Within DFT (r2SCAN), La2 Lu1 O9 Y3 (P3m1) (uniaxial [0001] strain of -1.2%) is found to have a calculated Eg^dir of 4.525 eV. Within revTPSS, Mg3AsCl3 (Pm) is found to have an electron effective mass of 0.33 m_e. Lu1 O9 Ta3 (Pnma) was studied in DFT (r2SCAN), where its calculated Eg^dir equals 3.234 eV. Within DFT (r2SCAN), Ba3 S4 Sn1 (P4/mmm) is found to have an electron effective mass of 0.23 m_e. C16 Cl8 N2 (P-1) was studied in r²SCAN+rVV10 (remark: doubtful: it includes the strain energy of another functional's geometry), where its ΔEf equals 0.07 eV per atom. Within PET-OMAD-S+D3(BJ) (machine-learned potential), As2 Bi6 Sc3 Y5 (R-3m) (remark: without LO-TO splitting) is found to have a top zone-centre optical mode of 241 cm-1. Within DFT (r2SCAN), ordered HgGeP0.5As1.5 (Pc) is found to have an E − E(C2 order, 50% unlike pairs) of 1.317 meV atom⁻¹. Within PET-OMAD-S (machine-learned potential), Mg1 Mo1 N2 (P3m1) (P3m1 ordering, 25% unlike pairs) is found to have an incompressibility of 228 GPa. Within BEEF-vdW, La2Mn3ZnSi4 (P-4m2) (remark: doubtful: it includes the strain energy of another functional's geometry) is found to have a ΔEf of -0.51 eV per atom. CuZr (Cm) (-4.5% uniaxial strain along [001], other dimensions held) was studied in MEAM (force field), where its E(ε) − E(0) equals 24.12 meV atom⁻¹ and its axial stress under uniaxial loading (tensile positive) equals -10.51 GPa. O3 Ru1 Sr1 (P21/m) was studied in DFT (LDA), where its electron effective mass equals 3.53 m_e. Within r²SCAN0, Lu1 Na1 Te2 (R-3m) is found to have a calculated Eg^dir of 4.184 eV. Within MACE-MPA-0 (machine-learned potential), Hf1 O4 Si1 (F-43m) (uniaxial [110] strain of +2.4%) is found to have an E(ε) − E(0) of 2.622 meV atom⁻¹ and an axial stress under uniaxial loading (tensile positive) of 1.539 GPa. Cu1 Mo4 Ti1 (F-43m) was studied in MACE-MPA-0 (machine-learned potential), where its aggregate compressional wave velocity VP equals 5.228 km s⁻¹, its aggregate shear-wave velocity VS equals 2.639 km s⁻¹ and its θD^el equals 349.4 K. La3 O3 Te1 (R-3) was studied in SevenNet-l3i5 (machine-learned potential) (remark: without LO-TO splitting), where its top zone-centre optical mode equals 400 cm-1. Within hybrid DFT (HSE06), Pd8 Ta1 Zr1 (Cmmm) is found to have a DOS near EF (about ±0.2 eV) of 0.628 states/eV per atom. Cu2 Pd1 Te6 (P-31m) (+0.5% equibiaxial strain in (0001)) was studied in DFT (r2SCAN), where its DOS near EF (about ±0.2 eV) equals 0.504 states/eV per atom, its E(ε) − E(0) equals 0.365 meV atom⁻¹ and its mean biaxial stress (tension positive) equals 0.536 GPa. Within HISS, TaAs (Fm-3m) is found to have an atomic volume of 17.5 Å³/atom. tetragonal CHN (4 GPa) was studied in PBEsol+D3(BJ), where its electron effective mass equals 1.32 m_e. Within rigid-ion Morse (force field), Ba4 Ge3 O10 (I4/mmm) is found to have an atomic volume of 13.1 Å³/atom. Within hybrid DFT (HSE06), Ca1 Cu3 Ge3 O12 Si1 (R-3) is found to have a largest on-site spin moment of 0.755 μ_B. Al5 Cu6 W1 (Cmmm) was studied in r²SCAN+rVV10+SOC, where its atomic volume equals 13.1 Å³/atom. Al5 Ga2 P7 (R3m) (uniaxial [11-20] strain of -2%) was studied in DFT-PBEsol, where its harmonic mean of the directional hole effective masses equals 0.325 m_e, its E(ε) − E(0) equals 3.400 meV atom⁻¹ and its axial stress under uniaxial loading (tensile positive) equals -2.648 GPa. B3 Cr5 (I4/mcm) (-0.75% equibiaxial strain in (001)) was studied in HISS, where its calculated VBM–CBM gap equals 0.00 eV. When unstrained B3 Cr5 (I4/mcm) is measured, the band gap is 0 eV (metallic, no gap).